Computed values

single Ni adatom at an A step (with a square microfacet) of Pd(111) by transition-state theory on r2SCAN+rVV10 with PBEsol's prefactor (remark: this method missed its lab check on barriers; the slab's magnetism may be an artefact; only a scale, as the barrier is under 3 kT) → adatom jump rate per path on the terrace at 400 °C 1.8e+11 s⁻¹
single Pt adatom at an A step (with a square microfacet) of Ru(0001) by transition-state theory on RPBE with PBEsol's prefactor (remark: the same calculation in r2SCAN+rVV10 missed its lab check on barriers) → adatom jump rate per path on the terrace at 25 °C 4.7e+07 s⁻¹, adatom jump rate per path on the terrace at 100 °C 4e+08 s⁻¹, adatom jump rate per path on the terrace at 250 °C 4.6e+09 s⁻¹, adatom jump rate per path on the terrace at 400 °C 1.8e+10 s⁻¹